{"compound": "Tl2SnS3", "space_group": "C2/m", "method": "r²SCAN+rVV10", "DOS effective mass md* of the conduction band [m_e]": 0.80, "effective density of states at the conduction band edge at 300 K [cm^-3]": 1.8e+19, "ΔE to next CB [eV]": 0.10, "hole effective mass [m_e]": 0.36, "hole DOS mass mdh [m_e]": 0.42, "effective DOS Nv (T = 300 K) [cm^-3]": 6.7e+18}